DFT results

[HSE12] Zr6VTe2 [P-62m], Br substituting for Te, 25% Br: DOS within ~0.4 eV of EF = 0.554 states/eV per atom
[r²SCAN] Y5Ir3 [P63/mcm]: DOS within ~0.4 eV of EF = 0.669 states/eV per atom
[HSE] Nb5Ge3 [P63/mcm], neutral Nb vacancy (8-fold site), 32-atom cell: DOS within ~0.4 eV of EF = 0.482 states/eV per atom
[GGA-PBEsol] A15 Nb3Sn [Pm-3n], Sn-site vanadium, 1 out of 8: DOS within ~0.4 eV of EF = 1.057 states/eV per atom
[DFT-LDA] Sn2S2SeTe [Pm]: DOS within ~0.4 eV of EF = 0.192 states/eV per atom
[GGA-PBEsol] Zr5FeSb3 [P63/mcm], Fe-site Co, 1 out of 4: DOS within ~0.4 eV of EF = 0.738 states/eV per atom, spin polarization around the Fermi energy = -3.40 %, maximum local spin moment = 1.006 μ_B
[r²SCAN] Zr2WTi2C5 [R3m], C-site B (next to 3 Ti and 3 W), 1 out of 20: DOS within ~0.4 eV of EF = 0.221 states/eV per atom
[mBEEF] Sr2Au4InGa3 [P-4m2], neutral native Au interstitial, supercell of 30 atoms: DOS within ~0.4 eV of EF = 0.389 states/eV per atom
[GGA-PBEsol] IrNiCu2Al4 [Cmm2], Co substituting for Ir, 1 in 4: DOS within ~0.4 eV of EF = 0.293 states/eV per atom
[GGA-PBEsol] Ca9In4 [I4/m]: DOS within ~0.4 eV of EF = 0.838 states/eV per atom, polycrystalline shear modulus in the Voigt-Reuss-Hill approximation = 11.77 GPa, polycrystalline Young's modulus (Hill) = 31.12 GPa, elastic tensor component C11 = 39.03 GPa, elastic tensor component C12 = 25.65 GPa, elastic tensor component C13 = 18.98 GPa
[r²SCAN] La6RuNi4Al3Sn [P-6m2]: DOS within ~0.4 eV of EF = 0.786 states/eV per atom
[HSE] MgIn2Ga9 [P4/mmm], Ge substituting for In, 1 in 8: DOS within ~0.4 eV of EF = 0.330 states/eV per atom
[SG4] Ca4GaSb [P4/mmm], neutral Sb vacancy defect, supercell of 24 atoms: DOS within ~0.4 eV of EF = 0.504 states/eV per atom
[HSE] Ba4Ni [Fdd2], neutral Ba vacancy defect (13-fold site), supercell of 30 atoms: DOS within ~0.4 eV of EF = 0.803 states/eV per atom
[GGA-PBEsol] Sn5TeSe5 [P-1], Se-site S (site 1 of 3), 1 out of 15: DOS within ~0.4 eV of EF = 0.428 states/eV per atom
[HISS] ScAu4 [C2/m], neutral Au vacancy defect, supercell of 30 atoms (remark: doubtful: the average over energy may be far from the value at the Fermi level itself, and can even change the other way): DOS within ~0.4 eV of EF = 0.256 states/eV per atom
[BEEF-vdW] Ta5Mo [P-3m1], Mo-site W, 1 out of 6: DOS within ~0.4 eV of EF = 1.126 states/eV per atom
[r²SCAN] Co5Ga3 [Cmmm], Ga-site In (8-fold site), 1 out of 12: DOS within ~0.4 eV of EF = 0.539 states/eV per atom, spin polarization around the Fermi energy = -27.30 %, net magnetic moment of the simulation cell (spin only) = 24.34 μ_B, maximum local spin moment = 2.189 μ_B
[HSE] AgInGa5 [P4/mmm], Ag-site Mg, 1 out of 8: DOS within ~0.4 eV of EF = 0.333 states/eV per atom
[GGA-PBEsol] In5Ga3Te8 [I4/mmm], neutral H interstitial, 32-atom cell: DOS within ~0.4 eV of EF = 0.374 states/eV per atom
[r2SCAN+rVV10] Ta2PdSe6 [C2/m], neutral Ta-on-Pd antisite, supercell of 45 atoms: DOS within ~0.4 eV of EF = 0.230 states/eV per atom
[r²SCAN] Ti5PdSb2 [I4/mcm]: DOS within ~0.4 eV of EF = 1.120 states/eV per atom
[HSE12] CaPt4Si2 [P42/mnm], Ca-site Na, 1 out of 4: DOS within ~0.4 eV of EF = 0.267 states/eV per atom
[r²SCAN] ZrTe2 [P63mc], Te-site Sb (site 2 of 2), 1 out of 16 (remark: doubtful: the average over energy may be far from the value at the Fermi level itself, and can even change the other way): DOS within ~0.4 eV of EF = 0.270 states/eV per atom